r²SCAN ΔSCF on r²SCAN+rVV10 geometries predicts that a surface Ru atom (bonded to H and 9 Ru, and to Se of the adsorbate; 0.1 Å above the adsorbate-free surface's top heavy atom; one of 2 alike) beside reacted H2Se (split into Se (on Ru) and 2 × H (on Ru)) on clean Ru(0001) (coverage 0.99 per nm²) (remark: its lab check passed, but had no case like this; other products may be lower) has a Ru 3d5/2 BE (vs. E_F, one-point calibration to experiment) of 279.76 eV, a ΔBE(Ru 3d5/2) vs. the substrate peak of -0.23 eV, an initial-state component of the Ru 3d5/2 binding energy shift with respect to the substrate line of -0.20 eV and a final-state component of the Ru 3d5/2 CLS (referenced to the substrate line) of -0.03 eV.